crystal & system & theory & remark & result \\
\hline
clean α-Al2O3(1-102) slab & surface Al atom (bonded to 5 O, and to O of the adsorbate; 0.3 Å below the adsorbate-free surface's top heavy atom; one of 2 alike) beside intact adsorbed acetylacetone (enol), coverage 0.82 × 10¹⁴ cm⁻² & HSE06 ΔSCF on r2SCAN+rVV10 geometries & at best metastable, as a reacted form is lower & Al 2p3/2 BE shift from the substrate signal 0.19 eV \\
AlN(0001) with 0.75 F per top-layer Al atom & surface Al atom (bonded to F and 3 N; 1.7 Å below the adsorbate-free surface's top heavy atom) beside intact adsorbed HBr, coverage 1.00 × 10¹⁴ cm⁻² & r2SCAN ΔSCF on r2SCAN+rVV10 geometries & its lab check passed, but had no case like this; the slab has an unscreened polarization field; the slab's own field lowers the top's lines by roughly 0.55 eV against the substrate's; at best metastable, as a reacted form is lower; a bond of the surface opens & Al 2p3/2 BE shift from the substrate signal -0.32 eV; Al 2p3/2 initial-state shift vs. the substrate line -0.73 eV \\